DFT-r2SCAN gives oxygen-site nitrogen in theta-Al2O3 (lowest-energy configuration for each charge state) (remark: the supercell may bias an open shell's anisotropy; not checked against measurements) a lowest principal elastic dipole moment at charge 0 (positive sign: defect expands the lattice) of 0.4 eV, a middle principal value of the elastic dipole tensor Pij at q = 0 (positive = expands the crystal) of 4.0 eV and a largest principal value of the elastic dipole tensor in charge state 0 (positive for lattice expansion) of 4.7 eV.